According to transition-state theory on PBE0-D3(BJ) on r2SCAN+rVV10 geometries, one HF molecule in amorphous SiO2 with one OH group to six Si (modelled as Si36O75H6) (remark: not checked against measurements; the glass is a bond-switching model; may hold only below about 10^1 Pa; uncertain by an order of magnitude or more; a real film may be far more permeable; in some cells a lower path may be missing) has a log10 of the permeability in mol/(m s Pa) (dilute gas, 25 °C, median over 5 cells) of -17.6.
At the transition-state theory on r2SCAN on r2SCAN+rVV10 geometries level, one HF molecule in a-C:H with 36 at.% H (modeled as C₉₆H₅₄) (remark: not checked against measurements; the glass is a bond-switching model; uncertain by an order of magnitude or more; a real film may be far more permeable) shows a log10 of the permeability in mol/(m s Pa) (dilute gas, 200 °C, median over 5 cells) of -23.8 and a log10 of the permeability in mol/(m s Pa) (dilute gas, 400 °C, median over 5 cells) of -21.0.
At the transition-state theory on r2SCAN+rVV10 level, one CH4 molecule in bridged organosilica glass (SiCOH) with 25% CH₂ and 75% O bridges (simulated as Si₃₂C₁₆O₄₈H₃₂) (one simulation cell's bottleneck, Si8C3O5 ring, centered 1.76 Å from the closest atom of the pristine glass, closest contact H···H = 1.90 Å) (remark: not checked against measurements; the glass is a bond-switching model; uncertain by an order of magnitude or more; a real film may be far more permeable) shows a log10 of the permeability in mol/(m s Pa) (that cell's, dilute gas, 25 °C) of -28.9, a log10 of the permeability in mol/(m s Pa) (that cell's, dilute gas, 200 °C) of -23.8 and a log10 of the permeability in mol/(m s Pa) (that cell's, dilute gas, 400 °C) of -21.1.
According to transition-state theory on rev-vdW-DF2 on r2SCAN+rVV10 geometries, one NH3 molecule in borophosphosilicate glass with three B and two P to 14 Si (modelled as Si28B6P4O75) (remark: not checked against measurements; the glass is a bond-switching model; uncertain by an order of magnitude or more; a real film may be far more permeable; in some cells a lower path may be missing, or the barrier is only a lower bound for its path) has a log10 of the permeability in mol/(m s Pa) (dilute gas, 200 °C, median over 5 cells) of -21.0, a log10 of the permeability in mol/(m s Pa) (dilute gas, 400 °C, median over 5 cells) of -19.3 and a log10 of the permeability in mol/(m s Pa) (dilute gas, 900 °C, median over 5 cells) of -17.5.
According to transition-state theory on rev-vdW-DF2 on r2SCAN+rVV10 geometries, one CO molecule in H-free amorphous silicon oxycarbide with 9 at.% C (Si₄₂C₁₀O₆₄ model) (remark: not checked against measurements; the glass is a bond-switching model; for the intact gas, which may also react with the glass; uncertain by an order of magnitude or more; a real film may be far more permeable) has a log10 of the permeability in mol/(m s Pa) (dilute gas, 25 °C, median over 5 cells) of -27.2, a log10 of the permeability in mol/(m s Pa) (dilute gas, 200 °C, median over 5 cells) of -22.8, a log10 of the permeability in mol/(m s Pa) (dilute gas, 400 °C, median over 5 cells) of -20.5 and a log10 of the permeability in mol/(m s Pa) (dilute gas, 900 °C, median over 5 cells) of -18.1.
At the transition-state theory on PBE0-D3(BJ) on r2SCAN+rVV10 geometries level, one Ne atom in amorphous organosilicate dielectric (SiCOH) containing one -CH3 group per silicon atom (simulated as Si₂₂C₂₂O₃₃H₆₆) (remark: not checked against measurements; the glass is a bond-switching model; uncertain by an order of magnitude or more; a real film may be far more permeable; in some cells the gas only turns or shifts at the saddle, or what the saddle joins is unconfirmed, or the barrier is only a lower bound for its path, or one of the path's saddles is unconfirmed, so the barrier may be too low) shows a log10 of the permeability in mol/(m s Pa) (dilute gas, 25 °C, median over 5 cells) of -17.1, a log10 of the permeability in mol/(m s Pa) (dilute gas, 200 °C, median over 5 cells) of -15.6 and a log10 of the permeability in mol/(m s Pa) (dilute gas, 400 °C, median over 5 cells) of -14.9.
At the transition-state theory on r2SCAN+rVV10 level, one HCl molecule in carbon-doped oxide (SiCOH) with two CH3 for every three Si (amorphous Si₂₇C₁₈O₄₅H₅₄ model) (bottleneck geometry for a single cell: centre to nearest atom of the empty glass 1.64 Å, shortest guest–glass separation H···O 1.78 Å) (remark: not checked against measurements; the glass is a bond-switching model; what the saddle joins is unconfirmed; one of the path's saddles is unconfirmed, so the barrier may be too low; a lower path may be missing; the top is approximate, as no saddle converged; uncertain by an order of magnitude or more; a real film may be far more permeable) shows a log10 of the permeability in mol/(m s Pa) (that cell's, dilute gas, 200 °C) of -16.5 and a log10 of the permeability in mol/(m s Pa) (that cell's, dilute gas, 400 °C) of -16.0.
At the transition-state theory on rev-vdW-DF2 on r2SCAN+rVV10 geometries level, one Ar atom in SiBCN (amorphous, 8 at% H, model formula Si₂₈B₂₄N₅₄C₈H₁₀) (remark: not checked against measurements; the glass is a bond-switching model; may hold only below about 10^5 Pa; uncertain by an order of magnitude or more; a real film may be far more permeable) shows a log10 of the permeability in mol/(m s Pa) (dilute gas, 25 °C, median over 5 cells) of -42.3.
According to transition-state theory on r2SCAN+rVV10, one H2O molecule in SiOₓ glass (x = 1.5, simulated as Si₄₄O₆₆) (diffusion bottleneck of a single cell, in an Si7O5 ring, centered 2.29 Å from the closest atom of the guest-free glass, closest contact d(H–O) = 1.67 Å) (remark: not checked against measurements; the glass is a bond-switching model; may hold only below about 10^2 Pa; uncertain by an order of magnitude or more; a real film may be far more permeable) has a log10 of the permeability in mol/(m s Pa) (that cell's, dilute gas, 25 °C) of -20.8.
At the transition-state theory on r2SCAN+rVV10 level, one NH3 molecule in SiOCN (amorphous, 11 at% H, model formula Si₄₀O₄₀N₁₈C₁₀H₁₄) (at one cell's bottleneck, in a ring of 8 Si, 1 C, 2 N and 5 O atoms, centred 2.03 Å from the nearest atom of the undisturbed glass, closest contact H to H 2.07 Å) (remark: not checked against measurements; the glass is a bond-switching model; uncertain by an order of magnitude or more; a real film may be far more permeable) shows a log10 of the permeability in mol/(m s Pa) (that cell's, dilute gas, 200 °C) of -18.0 and a log10 of the permeability in mol/(m s Pa) (that cell's, dilute gas, 400 °C) of -17.1.
At the transition-state theory on PBE0-D3(BJ) on r2SCAN+rVV10 geometries level, one NH3 molecule in low-k organosilicate glass (SiCOH) with a 1:3 CH3:Si ratio (Si₃₀C₁₀O₅₅H₃₀ supercell) (remark: not checked against measurements; the glass is a bond-switching model; may hold only below about 10^5 Pa; uncertain by an order of magnitude or more; a real film may be far more permeable; in some cells what the saddle joins is unconfirmed, or a lower path may be missing, or the top is approximate, as no saddle converged) shows a log10 of the permeability in mol/(m s Pa) (dilute gas, 25 °C, median over 5 cells) of -21.3.
At the transition-state theory on rev-vdW-DF2 on r2SCAN+rVV10 geometries level, one Kr atom in amorphous SiCN:H dielectric whose H atomic fraction is 21% (represented by Si₄₆N₃₂C₂₆H₂₈) (remark: not checked against measurements; the glass is a bond-switching model; uncertain by an order of magnitude or more; a real film may be far more permeable) shows a log10 of the permeability in mol/(m s Pa) (dilute gas, 25 °C, median over 5 cells) of -75.0, a log10 of the permeability in mol/(m s Pa) (dilute gas, 200 °C, median over 5 cells) of -52.6 and a log10 of the permeability in mol/(m s Pa) (dilute gas, 400 °C, median over 5 cells) of -41.3.
According to transition-state theory on r2SCAN+rVV10, one Kr atom in non-crystalline AlN (bottleneck geometry for a single cell: centre to nearest atom of the empty glass 0.85 Å, shortest guest–glass separation Kr···N 2.60 Å) (remark: not checked against measurements; a learned potential made the glass; bonds of the glass change; the gas only turns or shifts at the saddle; a lower path may be missing; uncertain by an order of magnitude or more; a real film may be far more permeable) has a log10 of the permeability in mol/(m s Pa) (that cell's, dilute gas, 25 °C) of -167.7, a log10 of the permeability in mol/(m s Pa) (that cell's, dilute gas, 200 °C) of -111.1 and a log10 of the permeability in mol/(m s Pa) (that cell's, dilute gas, 400 °C) of -82.4.
At the transition-state theory on r2SCAN+rVV10 level, one NH3 molecule in densified amorphous SiO2 (at one cell's bottleneck, in a ring of 8 Si and 8 O atoms, centred 1.9 Å from the nearest atom of the undisturbed glass, closest contact H to O 1.99 Å) (remark: not checked against measurements; the glass is a bond-switching model; may hold only below about 10^5 Pa; uncertain by an order of magnitude or more; a real film may be far more permeable) shows a log10 of the permeability in mol/(m s Pa) (that cell's, dilute gas, 25 °C) of -31.1.
According to transition-state theory on rev-vdW-DF2 on r2SCAN+rVV10 geometries, one H2O molecule in non-crystalline Si₂N₂O (remark: not checked against measurements; a learned potential made the glass; may hold only below about 10^2 Pa; for the intact gas, which may also react with the glass; uncertain by an order of magnitude or more; a real film may be far more permeable; in some cells the gas reacts beyond the saddle) has a log10 of the permeability in mol/(m s Pa) (dilute gas, 25 °C, median over 5 cells) of -63.6.
At the transition-state theory on r2SCAN+rVV10 level, one He atom in amorphous InGaZnO4 (at one cell's bottleneck, in a ring of 1 Ga, 1 In, 2 Zn and 4 O atoms, centred 1.58 Å from the nearest atom of the undisturbed glass, closest contact He to Zn 1.85 Å) (remark: not checked against measurements; a learned potential made the glass; uncertain by an order of magnitude or more; a real film may be far more permeable) shows a log10 of the permeability in mol/(m s Pa) (that cell's, dilute gas, 25 °C) of -41.1, a log10 of the permeability in mol/(m s Pa) (that cell's, dilute gas, 200 °C) of -30.9 and a log10 of the permeability in mol/(m s Pa) (that cell's, dilute gas, 400 °C) of -25.7.
According to transition-state theory on r2SCAN on r2SCAN+rVV10 geometries, one Kr atom in 7 at.% F-doped silica glass (SiOF) modeled as Si₃₆F₈O₆₈ (remark: not checked against measurements; the glass is a bond-switching model; uncertain by an order of magnitude or more; a real film may be far more permeable) has a log10 of the permeability in mol/(m s Pa) (dilute gas, 200 °C, median over 5 cells) of -27.4, a log10 of the permeability in mol/(m s Pa) (dilute gas, 400 °C, median over 5 cells) of -23.4 and a log10 of the permeability in mol/(m s Pa) (dilute gas, 900 °C, median over 5 cells) of -19.4.
According to transition-state theory on r2SCAN+rVV10, one HCl molecule in non-crystalline Si₄O₅N₂ (at one supercell's bottleneck, ringed by 7 Si, 3 N and 4 O atoms and centred 2.23 Å from the nearest atom of the empty host, with a closest H–O contact of 1.62 Å) (remark: not checked against measurements; a learned potential made the glass; for the intact gas, which may also react with the glass; the top is approximate, as no saddle converged; uncertain by an order of magnitude or more; a real film may be far more permeable) has a log10 of the permeability in mol/(m s Pa) (that cell's, dilute gas, 25 °C) of -39.1, a log10 of the permeability in mol/(m s Pa) (that cell's, dilute gas, 200 °C) of -30.5, a log10 of the permeability in mol/(m s Pa) (that cell's, dilute gas, 400 °C) of -26.1 and a log10 of the permeability in mol/(m s Pa) (that cell's, dilute gas, 900 °C) of -21.6.
According to transition-state theory on r2SCAN on r2SCAN+rVV10 geometries, one Ar atom in borosilicate glass with a 4:15 molar ratio of boron to silicon (model composition Si₃₀B₈O₇₂) (remark: not checked against measurements; the glass is a bond-switching model; uncertain by an order of magnitude or more; a real film may be far more permeable) has a log10 of the permeability in mol/(m s Pa) (dilute gas, 200 °C, median over 5 cells) of -26.2, a log10 of the permeability in mol/(m s Pa) (dilute gas, 400 °C, median over 5 cells) of -22.6 and a log10 of the permeability in mol/(m s Pa) (dilute gas, 900 °C, median over 5 cells) of -18.9.
At the transition-state theory on r2SCAN+rVV10 level, one Cl2 molecule in amorphous phosphosilicate with a 1:8 phosphorus-to-silicon atom ratio (represented by Si₃₂P₄O₇₄) (bottleneck geometry for a single cell: centre to nearest atom of the empty glass 2.1 Å, shortest guest–glass separation Cl···O 2.73 Å) (remark: not checked against measurements; the glass is a bond-switching model; what the saddle joins is unconfirmed; the top is approximate, as no saddle converged; uncertain by an order of magnitude or more; a real film may be far more permeable) shows a log10 of the permeability in mol/(m s Pa) (that cell's, dilute gas, 25 °C) of -35.7, a log10 of the permeability in mol/(m s Pa) (that cell's, dilute gas, 200 °C) of -28.5, a log10 of the permeability in mol/(m s Pa) (that cell's, dilute gas, 400 °C) of -24.7 and a log10 of the permeability in mol/(m s Pa) (that cell's, dilute gas, 900 °C) of -20.8.
According to transition-state theory on r2SCAN+rVV10, one N2 molecule in amorphous hydrogenated silicon carbide (a-SiC:H) containing 42 at.% hydrogen (Si₄₀C₄₄H₆₀ model) (bottleneck of one cell, ring atoms: 12 Si and 12 C, center to nearest atom of unperturbed glass: 1.37 Å, shortest contact: 2.19 Å for N–H) (remark: not checked against measurements; the glass is a bond-switching model; uncertain by an order of magnitude or more; a real film may be far more permeable) has a log10 of the permeability in mol/(m s Pa) (that cell's, dilute gas, 25 °C) of -53.2, a log10 of the permeability in mol/(m s Pa) (that cell's, dilute gas, 200 °C) of -39.2 and a log10 of the permeability in mol/(m s Pa) (that cell's, dilute gas, 400 °C) of -32.1.
According to transition-state theory on rev-vdW-DF2 on r2SCAN+rVV10 geometries, one H2O molecule in hydrogenated amorphous silicon, with 10% H (modelled as H12Si108) (remark: not checked against measurements; a learned potential made the glass; for the intact gas, which may also react with the glass; uncertain by an order of magnitude or more; a real film may be far more permeable; in some cells the gas is partly an ion, which semilocal DFT favours, or a lower path may be missing, or what the saddle joins is unconfirmed, or one of the path's saddles is unconfirmed, so the barrier may be too low) has a log10 of the permeability in mol/(m s Pa) (dilute gas, 200 °C, median over 5 cells) of -42.7 and a log10 of the permeability in mol/(m s Pa) (dilute gas, 400 °C, median over 5 cells) of -34.7.
At the transition-state theory on r2SCAN on r2SCAN+rVV10 geometries level, one Ar atom in non-crystalline Al₂O₃ (remark: not checked against measurements; a learned potential made the glass; uncertain by an order of magnitude or more; a real film may be far more permeable; in some cells the gas only turns or shifts at the saddle, or a lower path may be missing) shows a log10 of the permeability in mol/(m s Pa) (dilute gas, 25 °C, median over 5 cells) of -103.1, a log10 of the permeability in mol/(m s Pa) (dilute gas, 200 °C, median over 5 cells) of -70.3 and a log10 of the permeability in mol/(m s Pa) (dilute gas, 400 °C, median over 5 cells) of -53.7.
According to transition-state theory on r2SCAN+rVV10, one H2 molecule in non-crystalline TiSi₂O₆ (at one supercell's bottleneck, ringed by 3 Ti, 3 Si and 6 O atoms and centred 2.16 Å from the nearest atom of the empty host, with a closest H–O contact of 2.19 Å) (remark: not checked against measurements; a learned potential made the glass; uncertain by an order of magnitude or more; a real film may be far more permeable) has a log10 of the permeability in mol/(m s Pa) (that cell's, dilute gas, 25 °C) of -21.6, a log10 of the permeability in mol/(m s Pa) (that cell's, dilute gas, 200 °C) of -18.5, a log10 of the permeability in mol/(m s Pa) (that cell's, dilute gas, 400 °C) of -16.8 and a log10 of the permeability in mol/(m s Pa) (that cell's, dilute gas, 900 °C) of -15.0.